compound  theory  remark  adsorption energy from the free atom (negative if bound) [eV]
single Au adatom on a pseudomorphic monolayer Au film on Ru(0001)  RPBE  the same calculation in r2SCAN+rVV10 missed its lab check on metal adatoms; the added element's arrangement is assumed  -1.754
lone Ge adatom on pristine Si(100) (asymmetric dimers, p(2×2) periodicity)  DFT (PBEsol)  not checked against measurements; probably depends on the cell's size  -3.937
single Rh adatom on Rh(111) with 25% of the surface-layer atoms replaced by Zr  r²SCAN+rVV10  this method missed its lab check on metal adatoms; the program warned about an electronic state; the slab's magnetism may be an artefact; the added element's arrangement is assumed  -4.673
a single Mo adatom on one layer of pseudomorphic Au on W(110)  RPBE  the same calculation in r2SCAN+rVV10 missed its lab check on metal adatoms; the added element's arrangement is assumed  -2.151